formula & case & theory & remark & imaginary vibrational wavenumber of the nitrogen atom in a frozen host matrix, lowest of three modes [cm⁻¹] & frozen-host N vibrational frequency ν$_{2}$ (second of three in ascending order) [cm⁻¹] & wavenumber of the highest of three localised nitrogen modes in a rigid host [cm⁻¹] \\
\hline
one nitrogen atom introduced into the amorphous Mo$_{2}$C structure & single cell, highest saddle point on the lowest-barrier percolation path, Mo neighbors at 1.87, 1.98 and 2.05 Å & DFT-r2SCAN & a learned potential made the glass & 84 & 549 & 760 \\